| formula | symmetry | system | functional | result |
|---|---|---|---|---|
| TaTiVMo5 | I4mm | - | r²SCAN+SOC | E_form -0.11 eV/atom |
| SbAlF6 | R-3, no. 148 | - | optB88-vdW | computed E_g 4.77 eV |
| Na6PO5Br | F-43m, no. 216 | - | MACE-MPA-0 (machine-learned potential) | min. optical phonon freq. at Γ (imag. as negative) 55.44 cm-1 |
| RuCoAl2 | P4/mmm, no. 123 | - | LDA+SOC | average DOS within approximately ±0.2 eV of the Fermi level 0.679 states/eV per atom |
| ScAu2O4 | I41/a | - | DFT-PBEsol | E_form -1.29 eV/atom |
| LaMnSbO6 | P312, no. 149 | at 6 GPa | DFT-PBEsol | highest spin magnetic moment among all atomic sites 2.672 μB; magnetocrystalline anisotropy energy (MAE, easy axis positive) -0.001 meV per atom; magneto-crystalline anisotropy energy (MAE) per volume (positive values favour an easy axis) -0.007 MJ/m³; local orbital moment on the most magnetic species -0.022 μB |
| CoPt2Ni9 | P-3m1 | +1% biaxial strain in the (0001) plane | DFT-PBEsol | V/N 11.4 A^3/atom |
| CoMnVS4 | Cm, no. 8 | up-up-down spin configuration | AM05 | highest spin magnetic moment among all atomic sites 1.283 μB |